DFT results

With GGA-PBE, we obtain for Zr3TaSe6 (P6322) a theoretical density of 6.76 g/cc, an energy relative to competing phases of 31 meV atom⁻¹, an atomization energy per atom of 5.45 eV/atom and a total DOS at the Fermi energy of 0.46 per eV per atom. With HSE, we obtain for Nb₄Te₄I₃Cl₉ (P1, triclinic) a calculated E_g of 1.67 eV. Calculations on Ni₃Fe₂TeO₉ (P6₃cm, hexagonal) (transition: Curie) with r²SCAN fit to orders, Monte Carlo yield a T_C from J_ij fitted to energies of spin configurations of 251 K. Calculations on Cs₃CdCl₅ (I4/mcm, tetragonal) with r²SCAN+rVV10 yield a cell volume per atom of 34.4 Å³ per atom.